Computed values

At the rev-vdW-DF2 level, interstitial silicon within the layer of free-standing single-layer 2H-MoS₂ (remark: the same atoms are lower as another defect; not checked against measurements) shows a formation energy when neutral (from diamond-structure Si) of 4.38 eV.
At the rev-vdW-DF2 level, 2H-MoSe₂ (monolayer, free-standing), defect: adjacent V_Mo + V_Se (remark: not checked against measurements) shows a formation energy when neutral (from bcc Mo and solid Se) of 6.60 eV, an E_f (q = 0, Mo-rich) of 5.68 eV and an E_f (q = 0, Se-rich) of 4.75 eV.
At the HSE level, Ag_Sn in free-standing monolayer 1T-SnS₂ (remark: a lower bound, as the guest's own compounds aren't counted; not checked against measurements) shows an energy of formation when neutral, tin-rich, taking silver from its fcc crystal of 3.30 eV and an energy of formation when neutral, sulfur-rich, taking silver from its fcc crystal of 1.95 eV.
At the HSE level, Nb substituting for W in an isolated 2H-WS₂ monolayer biaxially stretched by 2% (remark: not checked against measurements) shows a neutral-defect formation energy versus bcc Nb and bcc W of -0.88 eV.
According to HSE, Se_S in free-standing monolayer 1T-HfS₂ (remark: not checked against measurements) has a formation energy in the 0 charge state from solid Se and α-S of 0.34 eV.
According to r2SCAN+rVV10, substitutional vanadium (V_W) in free-standing ML 2H-WSe₂ at 4% tensile biaxial strain (remark: not checked against measurements) has a neutral-defect formation energy versus bcc V and bcc W of -0.51 eV.
According to HSE, F adatom on freestanding monolayer 1T-SnSe₂ (remark: the same atoms are lower as another defect; not checked against measurements) has an uncharged-defect formation energy (μ from F₂ gas) of -0.98 eV.
At the rev-vdW-DF2 level, Mo on Te's site beside a vacancy of Te across the layer in free-standing monolayer 2H-MoTe2 (remark: not checked against measurements) shows a formation energy when neutral (from bcc Mo and solid Te) of 5.58 eV, an E_f (q = 0, Mo-rich) of 5.04 eV and an E_f (q = 0, Te-rich) of 6.11 eV.
According to rev-vdW-DF2, substitutional In at the B site with an adjacent H adatom in a freestanding h-BN monolayer (remark: depends on the cell's size; a lower bound, as the guest's own compounds aren't counted; not checked against measurements) has a formation energy when neutral (B-rich, with In from solid In and H from H2 gas) of 5.39 eV and a formation energy when neutral (N-rich, with In from solid In and H from H2 gas) of 2.84 eV.
According to rev-vdW-DF2, silicon atom replacing selenium in a free-standing InSe monolayer (remark: not checked against measurements) has a formation energy when neutral (from diamond-structure Si and solid Se) of 2.90 eV.